SnS₂ in I-42d was studied in HSE06, where its computed Eg^dir equals 2.79 eV. In the lab, SnS2 (CdI2 type (C6), P-3m1) shows a smallest direct gap of 2.88 eV (direct transition, optical absorption). Within r2SCAN, Li₂PdH₃ in Immm is found to have a logarithmic average phonon frequency ω_log in r2SCAN of 39.1 meV, a λL (clean limit, r2SCAN) of 51 nm, a clean-limit coherence length (r2SCAN) of 43 nm, a spread of SC gap Δ(k) over the FS, r2SCAN of 108 %, an electron–phonon coupling constant times mean square phonon energy in r2SCAN of 3895 meV² and a thermodynamic critical field Hc at 0 K of 113 mT. CdHfN₂ in R-3m was studied in r2SCAN, where its magnetization M equals 0.0 Bohr magnetons per atom. TlTh₂Te₆ in Immm was studied in r2SCAN+rVV10, from the optical spectrum, where its Drude plasma energy ħω_p equals 3.67 eV. glaserite K₃Na(SO₄)₂ was studied in HSE06, of the electrons alone, at long wavelengths, where its double refraction equals 0.010 and its RI equals 1.479. Experimentally, it has a size of the birefringence of 0.006 (glaserite) and a refractive index of 1.491 (glaserite, at 589 nm, in the basal plane). Within PBEsol, PtAu in P6₃/mmc is found to have a ρel-ph (T = 300 K, lowest-resistivity direction) of 5.71 μΩ·cm, a ρ_max/ρ_min over crystal directions of 1.02, an electron-phonon resistivity at 77 K in the Ziman approximation of 1.13 μΩ·cm, a relative temperature coefficient of the electron-phonon resistivity, d(ln ρ)/dT, at 300 K of 0.35 % per K, a Drude scattering time τ at 300 K of 19.2 fs and a DFT-PBEsol intraband plasma frequency of 6.67 eV. Within rev-vdW-DF2, Tl₂PtAs₂S₆ in P-3 is found to have a formation energy of -0.3 eV/atom. Within r2SCAN+rVV10, Hg₄Cl₃ in C2/m is found to have a formation energy of -0.6 eV/atom. Within r2SCAN, K₄GeSi₂Te₆ in C2 is found to have a magnetization M of 0.0 Bohr magnetons per atom. TlSe3Cl in P2 was studied in r2SCAN+rVV10, where its computed bandgap energy equals 1.7 eV. MgFeO₃ in R3 was studied in r2SCAN+U, where its computed Eg^dir equals 0.47 eV. LuZnGa₃ in I-4m2 was studied in r2SCAN, where its highest Γ-point phonon frequency without LO–TO splitting equals 278 cm^-1 and its frequency of the lowest-lying optical mode equals -34 cm^-1. Within r2SCAN, BaZn₂PF₃ in P4mm is found to have a calculated density of 4.87 g/cm3, a ΔE vs. competing phases of 143 meV/atom and a cohesion energy of 3.89 eV/atom. Within r2SCAN, Ba₂Pt₃O₈ in R-3m is found to have a four-phonon scattering rate of heat-carrying phonons normalized to their total rate at 300 K (Boltzmann equation, r2SCAN functional) of 3 %. Within r2SCAN, barylite-1O (BaBe₂Si₂O₇) is found to have a magnetization M of 0.0 Bohr magnetons per atom. LuIr3B2 in P6/mmm was studied in r2SCAN, where its mean absorption cross section per unit volume of a small sphere in water at wavelengths from 700 to 1350 nm equals 4.8 μm² per μm³ and its mean absorption cross section per unit volume of a small sphere in water at wavelengths from 400 to 700 nm equals 14.8 μm² per μm³.